Calculated properties

r2SCAN meta-GGA run on MoP (molybdenum phosphide) in P-6m2, free-standing (0001) slab, 3.02 nm thick,, 19 atomic layers, both faces P-terminated, 300 K, current along [11-20], by projection on atomic spheres finished: share of the ballistic conductance carried by surface states (over 75% of their weight within 5 Å of the surface) = 22 %